Calculated properties

Formula & Space group & Functional & ΔE$_f$ [eV per atom] \\
\hline
orthorhombic Ti$_3$SnC & Cmcm, no. 63 & r2SCAN & -0.7 \\
monoclinic La$_7$LuTa$_8$O$_8$N$_{16}$ & Cm, no. 8 & HSE06 & -2.0 \\
orthorhombic Zn$_3$TeS$_2$ & Cmc2$_1$, no. 36 & r2SCAN & -0.8 \\
rhombohedral Ti$_5$Sn$_2$C$_3$ & R$\bar{3}$m, no. 166 & r2SCAN & -0.9 \\